DFT results

According to r2SCAN, neutral Va<sub>Pd</sub> (next to 11 Pd and 1 Si) in Pd<sub>5</sub>Si [Cmcm] (Si-rich case, periodic cell with 36 atoms) has a formation energy E<sub>f</sub> of 0.5 eV.

At the HSE06 level, Hf<sub>4</sub>NiGe<sub>4</sub> [C2/m] shows a computed band gap E<sub>g</sub> of 0.0 eV.

At the SevenNet-0+D3(BJ) (machine-learned potential) level, the (001) surface of NaCuF3 [Pnma] (5.4 Å film) shows a surface energy per unit area of 0.5 J m-2.

According to vdW-DF, Bi<sub>Te</sub> (next to 1 As and 2 Sb) in SbAsTe<sub>3</sub> [Pnma] (sublattice concentration 1/24) has a computed largest energy gap near the Fermi level of 0.249 eV and a computed HOMO-LUMO energy gap ΔE<sub>HL</sub> of 0.000 eV.

At the MACE-MPA-0+D3(BJ) (machine-learned potential) level, a freestanding sheet of Mg<sub>2</sub>Al<sub>2</sub>Se<sub>3</sub>Te<sub>2</sub> [P-3m1] (1-layer) shows a cleavage energy of 0.2 J m-2.

According to PBEsol, TaFePt2 [I4/mmm] has a mean density of states in a window of roughly ±0.4 eV centred on E<sub>F</sub> of 0.606 states/eV per atom, a DOS spin polarization near E<sub>F</sub> of -44.43 % and a largest on-site spin moment of 2.308 Bohr magnetons.

According to PBEsol, SrPb<sub>2</sub>V<sub>2</sub>O<sub>8</sub> [R-3m] has a computed band gap E<sub>g</sub> of 3.1 eV.

According to r2SCAN, neutral Pt<sub>Zn</sub> in Fe<sub>2</sub>Pt<sub>9</sub>Zn [P4/mmm] (48-atom host supercell) has an average outward movement of the atoms coordinating the defect site of 0.020 Å and a largest displacement of a host atom of 0.024 Å.